{"formula": "amorphous Al2O3 surface with an OH density of 7.2 nm⁻²", "case": "reaction OH* + CF3COOH → O2CCF3* + H2O, surface cell area 1.11 nm²", "xc": "r2SCAN+rVV10", "remark": "one patch of a glass that a learned potential made; the slab has a lower form", "length of the new Al-O bond in the product [Å]": 1.84}